When the reaction O-H* + (O)2TaCl3* → (O)3TaCl2* + HCl (later ligand exchange; following O-H* + TaCl5 → O-TaCl4* + HCl and then O-H* + O-TaCl4* → (O)2TaCl3* + HCl; the grafted Ta is bonded to two O of the surface) on amorphous SiO$_{2}$ surface with an OH density of 4.1 nm⁻² (1.45 nm² cell) is calculated with transition-state theory on rev-vdW-DF2//r²SCAN+rVV10 (remark: r2SCAN+rVV10 missed its lab check on barriers; may be largely strain; one patch of a glass that a learned potential made), the base-10 logarithm of the barrier-crossing rate constant in s⁻¹ at 100 °C is -0.3, the base-10 logarithm of the barrier-crossing rate constant in s⁻¹ at 200 °C is 2.3, the base-10 logarithm of the barrier-crossing rate constant in s⁻¹ at 300 °C is 4.0 and the base-10 logarithm of the barrier-crossing rate constant in s⁻¹ at 400 °C is 5.3.
When the etch step (*Ge)GeCl3 + *Ge-Cl → *Ge + *Ge + GeCl4(g) (GeCl4 leaving, with a neighbour's Cl; once the site has reacted with 2 Cl2) on Si$_{0.5}$Ge$_{0.5}$(100)-(2×1) with one Cl per dimer atom (at a site where one Ge atom starts bonded to Cl at 2.24, Si at 2.38, Si at 2.38, Si at 2.43 Å, 1.22 nm² cell) is calculated with transition-state theory on r²SCAN+rVV10 (remark: this method missed its lab check on barriers; a lower path may exist; includes the strain of a crowded layer; one random arrangement of the alloy), the base-10 logarithm of the forward rate constant in s⁻¹ at 25 °C, with an intermediate as the initial state is 3.3, the base-10 logarithm of the forward rate constant in s⁻¹ at 250 °C, with an intermediate as the initial state is 7.4 and the base-10 logarithm of the forward rate constant in s⁻¹ at 600 °C, with an intermediate as the initial state is 9.5.
We ran transition-state theory on rev-vdW-DF2//r²SCAN+rVV10 on the reaction SiH3Cl(g) → SiH3* + Cl* (dissociative adsorption) at neighbouring atoms of two dimers in one row (bare Si and bare Si) on Si(001)-(2×1) with all other surface sites capped by H (2.36 nm² cell) (remark: r2SCAN+rVV10 missed its lab check on barriers) and found that its log10 k (s⁻¹) for barrier crossing from the adsorbed state, 800 °C is 11.5.